Formula; Space group; Method; Calculated E_gap [eV]
Nb4Ru5Zn; P4/mmm; LDA; 0.00